Simulation summary

BaCuHg<sub>2</sub>F<sub>8</sub> (space group P-1) / HSE / calculated band gap 3.74 eV
C<sub>4</sub>H<sub>32</sub>Ca<sub>3</sub>O<sub>26</sub>P<sub>2</sub> (space group P-1) / HSE / calculated band gap 6.72 eV
Fr<sub>3</sub>Ag<sub>2</sub>F<sub>9</sub> (space group P-3m1) / HSE / calculated band gap 2.91 eV
ordered Sr<sub>0.5</sub>Ca<sub>0.5</sub>Ga<sub>2</sub>O<sub>4</sub> (space group Imm2) / HSE / calculated band gap 4.76 eV
CdReO<sub>4</sub>F (space group C2/m) / HSE / calculated band gap 5.31 eV
CaPd<sub>3</sub> (space group I4/mmm) / r²SCAN / calculated band gap 0.00 eV
C<sub>11</sub>H<sub>18</sub>N<sub>2</sub>Sn (space group P-1) / HSE / calculated band gap 3.93 eV
Ca3 N4 Pu1 (space group P2/c) / r²SCAN / calculated band gap 0.76 eV
Cs<sub>2</sub>Pb<sub>2</sub>Si<sub>2</sub>O<sub>7</sub> (space group P-3m1) / r²SCAN / calculated band gap 3.79 eV
V<sub>2</sub>O<sub>3</sub>(SeO<sub>3</sub>)<sub>2</sub> (space group P2<sub>1</sub>/c) / r²SCAN / calculated band gap 2.14 eV
L21 ErAu<sub>2</sub>In / r²SCAN (remark: 4f levels left out) / calculated band gap 0.00 eV
NaYPd6O8 (space group Pm-3) / HSE / calculated band gap 0.47 eV
Ni2FeSnO6 (space group R3) / HSE / calculated band gap 0.00 eV
Rb<sub>3</sub>Sr<sub>2</sub>CeO<sub>6</sub> (space group C2/m) / HSE / calculated band gap 0.41 eV
CoPtF<sub>6</sub> (space group P-31c) / HSE / calculated band gap 3.39 eV
C<sub>6</sub>H<sub>7</sub>ClCoN<sub>2</sub>O<sub>3</sub> (space group P2<sub>1</sub>/c) / HSE / calculated band gap 3.17 eV